Compound & Space group & Theory & Result \\
\hline
barium indium germanide Ba3In2Ge2 & #71 & DFT (r2SCAN) & plasma frequency 2.04 eV; rms band velocity at the Fermi level 3.88 ×10⁵ m/s; ρ·λ 48.4 ×10⁻¹⁶ Ω m²; lowest plasma frequency ωp 0.65 eV; maximum Drude plasma frequency 2.79 eV; best-axis ρλ 25.5 ×10⁻¹⁶ Ω m² \\
intermetallic NiZn2In & #63 & DFT (r2SCAN) & plasma frequency 5.86 eV; rms band velocity at the Fermi level 8.42 ×10⁵ m/s; ρ·λ 12.5 ×10⁻¹⁶ Ω m²; lowest plasma frequency ωp 4.63 eV; maximum Drude plasma frequency 6.86 eV; best-axis ρλ 9.76 ×10⁻¹⁶ Ω m² \\
iron gallium silicide Fe14GaSi & #123 & DFT (r2SCAN) & plasma frequency 4.16 eV; rms band velocity at the Fermi level 4.12 ×10⁵ m/s; ρ·λ 14.0 ×10⁻¹⁶ Ω m²; lowest plasma frequency ωp 3.53 eV; maximum Drude plasma frequency 4.44 eV; best-axis ρλ 11.9 ×10⁻¹⁶ Ω m² \\
praseodymium iron germanide PrFe2Ge2 & #139 & DFT (r2SCAN) & plasma frequency 3.89 eV; rms band velocity at the Fermi level 4.65 ×10⁵ m/s; ρ·λ 18.4 ×10⁻¹⁶ Ω m²; lowest plasma frequency ωp 3.71 eV; maximum Drude plasma frequency 4.23 eV; best-axis ρλ 17.0 ×10⁻¹⁶ Ω m² \\
HfZrTi2P2 & I4mm & DFT (r2SCAN) & plasma frequency 3.72 eV; rms band velocity at the Fermi level 4.60 ×10⁵ m/s; ρ·λ 17.2 ×10⁻¹⁶ Ω m²; lowest plasma frequency ωp 2.10 eV; maximum Drude plasma frequency 4.31 eV; best-axis ρλ 12.9 ×10⁻¹⁶ Ω m² \\
intermetallic YScAg2 & #123 & DFT (r2SCAN) & plasma frequency 4.89 eV; rms band velocity at the Fermi level 5.77 ×10⁵ m/s; ρ·λ 12.2 ×10⁻¹⁶ Ω m²; lowest plasma frequency ωp 4.79 eV; maximum Drude plasma frequency 5.08 eV; best-axis ρλ 11.0 ×10⁻¹⁶ Ω m² \\
intermetallic Ca2Ag2Zn15 & #166 & DFT (r2SCAN) & plasma frequency 5.10 eV; rms band velocity at the Fermi level 7.27 ×10⁵ m/s; ρ·λ 15.0 ×10⁻¹⁶ Ω m²; lowest plasma frequency ωp 4.56 eV; maximum Drude plasma frequency 6.04 eV; best-axis ρλ 11.4 ×10⁻¹⁶ Ω m² \\
barium gold selenide Ba2AuSe & #63 & r²SCAN+rVV10 & plasma frequency 2.62 eV; rms band velocity at the Fermi level 3.67 ×10⁵ m/s; ρ·λ 29.8 ×10⁻¹⁶ Ω m²; lowest plasma frequency ωp 0.95 eV; maximum Drude plasma frequency 3.36 eV; best-axis ρλ 19.5 ×10⁻¹⁶ Ω m² \\
lanthanum lead iodide La5Pb3I & #193 & DFT (r2SCAN) & plasma frequency 1.43 eV; rms band velocity at the Fermi level 2.40 ×10⁵ m/s; ρ·λ 61.7 ×10⁻¹⁶ Ω m²; lowest plasma frequency ωp 1.17 eV; maximum Drude plasma frequency 1.85 eV; best-axis ρλ 37.4 ×10⁻¹⁶ Ω m² \\
La2CuIn2 & C2/m & DFT (r2SCAN) & plasma frequency 2.23 eV; rms band velocity at the Fermi level 2.38 ×10⁵ m/s; ρ·λ 26.4 ×10⁻¹⁶ Ω m²; lowest plasma frequency ωp 1.92 eV; maximum Drude plasma frequency 2.64 eV; best-axis ρλ 20.2 ×10⁻¹⁶ Ω m² \\
lanthanum gallium nitride LaGaN & #166 & DFT (r2SCAN) & plasma frequency 0.97 eV; rms band velocity at the Fermi level 4.61 ×10⁵ m/s; ρ·λ 261 ×10⁻¹⁶ Ω m²; lowest plasma frequency ωp 0.59 eV; maximum Drude plasma frequency 1.12 eV; best-axis ρλ 209 ×10⁻¹⁶ Ω m² \\
Dy2RhSi3 & P63/mmc & DFT (r2SCAN) & plasma frequency 2.76 eV; rms band velocity at the Fermi level 4.79 ×10⁵ m/s; ρ·λ 33.5 ×10⁻¹⁶ Ω m²; lowest plasma frequency ωp 2.70 eV; maximum Drude plasma frequency 2.79 eV; best-axis ρλ 30.9 ×10⁻¹⁶ Ω m² \\
Pd8SnGe2 & C2/m & DFT (r2SCAN) & plasma frequency 4.76 eV; rms band velocity at the Fermi level 5.96 ×10⁵ m/s; ρ·λ 13.8 ×10⁻¹⁶ Ω m²; lowest plasma frequency ωp 3.81 eV; maximum Drude plasma frequency 5.24 eV; best-axis ρλ 11.8 ×10⁻¹⁶ Ω m² \\
intermetallic VW2Cr & #225 & DFT (r2SCAN) & plasma frequency 6.54 eV; rms band velocity at the Fermi level 6.77 ×10⁵ m/s; ρ·λ 8.46 ×10⁻¹⁶ Ω m² \\
strontium vanadium phosphide SrVP & #129 & r²SCAN+rVV10 & plasma frequency 1.54 eV; rms band velocity at the Fermi level 3.53 ×10⁵ m/s; ρ·λ 77.3 ×10⁻¹⁶ Ω m²; lowest plasma frequency ωp 0.85 eV; maximum Drude plasma frequency 1.79 eV; best-axis ρλ 58.7 ×10⁻¹⁶ Ω m² \\
intermetallic V2Ru & #139 & DFT (r2SCAN) & plasma frequency 5.72 eV; rms band velocity at the Fermi level 5.01 ×10⁵ m/s; ρ·λ 8.24 ×10⁻¹⁶ Ω m²; lowest plasma frequency ωp 5.26 eV; maximum Drude plasma frequency 5.94 eV; best-axis ρλ 7.74 ×10⁻¹⁶ Ω m² \\
nickel aluminum arsenide Ni5AlAs2 & #71 & DFT (r2SCAN) & plasma frequency 4.21 eV; rms band velocity at the Fermi level 3.45 ×10⁵ m/s; ρ·λ 10.8 ×10⁻¹⁶ Ω m²; lowest plasma frequency ωp 3.20 eV; maximum Drude plasma frequency 5.09 eV; best-axis ρλ 7.84 ×10⁻¹⁶ Ω m² \\
intermetallic La3Ru4Ga4 & #217 & DFT (r2SCAN) & plasma frequency 2.49 eV; rms band velocity at the Fermi level 2.66 ×10⁵ m/s; ρ·λ 22.6 ×10⁻¹⁶ Ω m² \\
PtCuZn6 & R-3m & DFT (r2SCAN) & plasma frequency 8.34 eV; rms band velocity at the Fermi level 12.9 ×10⁵ m/s; ρ·λ 9.21 ×10⁻¹⁶ Ω m²; lowest plasma frequency ωp 7.93 eV; maximum Drude plasma frequency 8.54 eV; best-axis ρλ 8.82 ×10⁻¹⁶ Ω m² \\
intermetallic ScVAl & #74 & DFT (r2SCAN) & plasma frequency 2.74 eV; rms band velocity at the Fermi level 2.60 ×10⁵ m/s; ρ·λ 18.8 ×10⁻¹⁶ Ω m²; lowest plasma frequency ωp 1.91 eV; maximum Drude plasma frequency 3.73 eV; best-axis ρλ 11.5 ×10⁻¹⁶ Ω m² \\
HfRhPdGa & I-4m2 & DFT (r2SCAN) & plasma frequency 1.71 eV; rms band velocity at the Fermi level 3.57 ×10⁵ m/s; ρ·λ 66.0 ×10⁻¹⁶ Ω m²; lowest plasma frequency ωp 1.55 eV; maximum Drude plasma frequency 2.00 eV; best-axis ρλ 46.3 ×10⁻¹⁶ Ω m² \\
manganese copper gallium nitride Mn4Cu2Ga2N & #123 & DFT (r2SCAN) & plasma frequency 2.23 eV; rms band velocity at the Fermi level 2.68 ×10⁵ m/s; ρ·λ 28.7 ×10⁻¹⁶ Ω m² \\
lanthanum vanadium nickel phosphide LaVNiP2 & #119 & DFT (r2SCAN) & plasma frequency 1.81 eV; rms band velocity at the Fermi level 2.58 ×10⁵ m/s; ρ·λ 42.0 ×10⁻¹⁶ Ω m²; lowest plasma frequency ωp 1.70 eV; maximum Drude plasma frequency 1.86 eV; best-axis ρλ 41.9 ×10⁻¹⁶ Ω m² \\
YRhPtAu & Pmmm & DFT (r2SCAN) & plasma frequency 4.29 eV; rms band velocity at the Fermi level 4.58 ×10⁵ m/s; ρ·λ 13.2 ×10⁻¹⁶ Ω m²; lowest plasma frequency ωp 3.95 eV; maximum Drude plasma frequency 4.79 eV; best-axis ρλ 11.0 ×10⁻¹⁶ Ω m² \\
Y2ScPdO & P4/mmm & DFT (r2SCAN) & plasma frequency 3.63 eV; rms band velocity at the Fermi level 4.21 ×10⁵ m/s; ρ·λ 16.8 ×10⁻¹⁶ Ω m²; lowest plasma frequency ωp 2.95 eV; maximum Drude plasma frequency 4.71 eV; best-axis ρλ 10.5 ×10⁻¹⁶ Ω m² \\
LaScAu4Zn2 & R-3m & DFT (r2SCAN) & plasma frequency 4.78 eV; rms band velocity at the Fermi level 5.46 ×10⁵ m/s; ρ·λ 13.1 ×10⁻¹⁶ Ω m²; lowest plasma frequency ωp 3.20 eV; maximum Drude plasma frequency 5.40 eV; best-axis ρλ 10.6 ×10⁻¹⁶ Ω m² \\
intermetallic Ca3CuZn3 & #12 & DFT (r2SCAN) & plasma frequency 3.55 eV; rms band velocity at the Fermi level 4.11 ×10⁵ m/s; ρ·λ 17.7 ×10⁻¹⁶ Ω m²; lowest plasma frequency ωp 2.39 eV; maximum Drude plasma frequency 4.35 eV; best-axis ρλ 12.8 ×10⁻¹⁶ Ω m² \\
Cu4Ca2Si3P & #99 & DFT (r2SCAN) & plasma frequency 4.82 eV; rms band velocity at the Fermi level 7.35 ×10⁵ m/s; ρ·λ 16.3 ×10⁻¹⁶ Ω m²; lowest plasma frequency ωp 4.06 eV; maximum Drude plasma frequency 5.16 eV; best-axis ρλ 14.8 ×10⁻¹⁶ Ω m² \\
intermetallic ZrTiCr2Fe2 & #8 & DFT (r2SCAN) & plasma frequency 1.57 eV; rms band velocity at the Fermi level 1.63 ×10⁵ m/s; ρ·λ 36.1 ×10⁻¹⁶ Ω m²; lowest plasma frequency ωp 0.37 eV; maximum Drude plasma frequency 2.13 eV; best-axis ρλ 19.9 ×10⁻¹⁶ Ω m² \\
Sc6PSe5 & C2/m & DFT (r2SCAN) & plasma frequency 2.60 eV; rms band velocity at the Fermi level 3.33 ×10⁵ m/s; ρ·λ 26.2 ×10⁻¹⁶ Ω m²; lowest plasma frequency ωp 2.03 eV; maximum Drude plasma frequency 3.09 eV; best-axis ρλ 19.5 ×10⁻¹⁶ Ω m² \\
lanthanum zirconium phosphide La4ZrP5 & #79 & r²SCAN+rVV10 & plasma frequency 2.84 eV; rms band velocity at the Fermi level 5.90 ×10⁵ m/s; ρ·λ 36.3 ×10⁻¹⁶ Ω m²; lowest plasma frequency ωp 2.77 eV; maximum Drude plasma frequency 2.97 eV; best-axis ρλ 33.0 ×10⁻¹⁶ Ω m² \\
intermetallic Zr5CoSn3 & #193 & DFT (r2SCAN) & plasma frequency 2.71 eV; rms band velocity at the Fermi level 2.83 ×10⁵ m/s; ρ·λ 20.9 ×10⁻¹⁶ Ω m²; lowest plasma frequency ωp 1.93 eV; maximum Drude plasma frequency 3.81 eV; best-axis ρλ 11.1 ×10⁻¹⁶ Ω m² \\